DFT results

Crystal; Symmetry; Theory; Calculated energy band gap [eV]
FrFe2Cl7; #2; r²SCAN+U; 2.10
GaZr2MoN5; C2/m; r2SCAN meta-GGA; 0.00
Ta2CO7; #2; r²SCAN+rVV10; 2.76
Mg6TcO8; Fm-3m; HSE06 hybrid DFT; 3.51